Computed values

| Compound | Space group | Functional | Remark | Result |
|---|---|---|---|---|
| Ti4CoIr3As4 | P-43m | PBEsol | doubtful | mean high-frequency relative permittivity 19.02; directionally averaged long-wavelength refractive index 4.361 |
| rhombohedral MoLi2NaO3F3 | R3 | PBEsol | - | mean high-frequency relative permittivity 2.821; directionally averaged long-wavelength refractive index 1.680; optical anisotropy Δn (ne − no) -0.128 |
| rhombohedral ZnK4As2 | R-3m | PBEsol | doubtful | mean high-frequency relative permittivity 5.112; directionally averaged long-wavelength refractive index 2.261 |
| cubic Co4V4SiGe3 | P-43m | PBEsol | doubtful | mean high-frequency relative permittivity 28.24; directionally averaged long-wavelength refractive index 5.314 |
| orthorhombic Li2SiSe3 | Cmc2_1 | PBEsol | - | mean high-frequency relative permittivity 5.308; directionally averaged long-wavelength refractive index 2.304 |
| trigonal Zn5CdSe4S2 | P31m | PBEsol | doubtful | mean high-frequency relative permittivity 6.945; directionally averaged long-wavelength refractive index 2.635 |
| orthorhombic Ca3PClIBr | Pmmm | PBEsol | doubtful | mean high-frequency relative permittivity 5.377; directionally averaged long-wavelength refractive index 2.319 |
| Ga3Al3Sb2PAs3 | Cm | PBEsol | doubtful | mean high-frequency relative permittivity 12.39; directionally averaged long-wavelength refractive index 3.519 |
| tetragonal Bi2Ca3Sr2O2 | P-4m2 | PBEsol | doubtful | mean high-frequency relative permittivity 11.63; directionally averaged long-wavelength refractive index 3.411 |
| CdSnO3 | R3c | PBEsol | doubtful | mean high-frequency relative permittivity 5.294; directionally averaged long-wavelength refractive index 2.301 |
| monoclinic InAl2Cu3Se6 | C2 | r²SCAN+D3(BJ) | doubtful | mean high-frequency relative permittivity 6.774; directionally averaged long-wavelength refractive index 2.603 |
| monoclinic Al3AsP2 | Cc | PBEsol | - | mean high-frequency relative permittivity 8.726; directionally averaged long-wavelength refractive index 2.954 |